Computed values

When silicon replacing aluminum in theta-alumina (charge 0, spin 1/2, on the Al site with 4 O at a mean 1.77 Å, about C1 symmetry, nucleus: O with 1 Si at 1.75 Å and 3 Al at 1.99 to 2.07 Å, 1.75 Å from the atom with the most spin) is calculated with DFT-HSE06 (remark: this charge is never the stable one), the Fermi contact hyperfine coupling a_iso of ¹⁷O is -115 MHz, the anisotropic ¹⁷O hyperfine coupling constant b (A∥ = a + 2b) is -9.63 MHz, the electric quadrupole interaction constant eQV_zz/h of O-17 is -2.97 MHz, the nuclear quadrupole coupling asymmetry η is 0.27, the Voronoi spin population of the atom is 0.078 electrons and the Ns↑ − Ns↓ in the atom's PAW sphere is 0.012 electrons. When interstitially incorporated Ni in amorphous LaAlO₃ (q = +2 e, Fermi level in mid-gap, arithmetic mean over the global-minimum sites of the cells) is calculated with r2SCAN+rVV10 on r2SCAN geometries (remark: not checked against measurements; a learned potential made the glass), the solution energy relative to bulk Ni is 0.85 eV and the solution energy relative to an isolated Ni atom is -4.00 eV. We ran r2SCAN+rVV10//rev-vdW-DF2 on SiH3SiH2SiH2 adsorbed on Ni-terminated δ-Ni2Si(100) (axes b < a < c) precovered with 22.9 Ni per nm² (slab area 1.05 × 10⁻¹⁴ cm² per cell) (remark: the same calculation in rev-vdW-DF2 missed its lab check on clean surfaces; may include the slab's own magnetism) and found that its energy of formation from SiH₄(g) and H₂(g) is -2.84 eV. When vacant O site near the junction of HfSiO₄ with the (001) surface of Si (in amorphous HfSiO₄, 7.1 Å from interface 1 (HfSiO₄ on the top Si(001) surface), site bonded to 2 Hf and 1 Si) is calculated with HISS (remark: one site in one model; a nearby site is lower; a lower state of another sort isn't counted; not converged with the cell's size; a lower structure may be missing; the same calculation in HSE06 missed its lab check), the Fermi energy relative to the Si VBM at which charge states +2 and 0 are equally stable is 1.25 eV. We ran DD-RSH-CAM on Mn on B's site in Al7BN8 (Cm) (an ordered alloy) (remark: less sure for a partly filled d or f shell; this method missed its lab check) and found that its (+1/0) charge transition level above the VBM is 0.81 eV, its (+1/0) charge transition level below the CBM is 5.08 eV, its (0/−1) charge transition level above the VBM is 1.91 eV and its (0/−1) charge transition level below the CBM is 3.99 eV. When breakdown of Hf(NH)F₃ already adsorbed on Hf/N-terminated HfN(100) into HfF₃* and NH* is calculated with optB88-vdW//rev-vdW-DF2 (remark: this method puts whole depositions too far uphill), the ΔrE for separately adsorbed species is 1.82 eV. When a complex of strontium replacing zirconium and niobium replacing zirconium in m-zirconia (charge 0, spin 1/2, about C1 symmetry, nucleus: Nb with 7 O at 1.83 to 2.30 Å, part of the defect, 3.92 Å from the atom with the most spin) is calculated with PBEsol on HSE06 geometries (remark: not checked against measurements; this charge is never the stable one; the sign means little, as η is near 1), the ⁹³Nb quadrupole coupling constant e²Qq/h is 85.6 MHz. When the band of the rock of CH3 bonded to Si (the higher in wavenumber of 2 such; 3 modes per cell) at the reacting site after the step SiMe3(NMe2) → SiMe3* + NMe2* on adsorbate-free Cu(110) (computational cell 1.1 nm² in area) is calculated with DFT-PBEsol (remark: such values missed their lab check in r2SCAN+rVV10; the product may have lower forms), the harmonic vibrational frequency (intensity-weighted average) is 790 cm^-1.